Computed values

Compound  Symmetry  Theory  Field gradient Vzz (Cs) [×10²¹ V/m²]  Field gradient's asymmetry (Cs)  Quadrupole coupling size (Cs) [MHz]  Highest NQR line (Cs) [MHz]  Field gradient Vzz (Zr) [×10²¹ V/m²]  Field gradient's asymmetry (Zr)
rhombohedral Cs3Np3ZrS8  R-3m  r²SCAN+rVV10  -15.5  0.35  1.28  0.271  1.04  0.00